First-principles data

## Ce4Sb3 [I-43d]
r2SCAN+rVV10 results
ΔH_f: -1.22 eV/atom

## Nb₂TaZr [P4/mmm]
r2SCAN results
ΔH_f: 0.07 eV/atom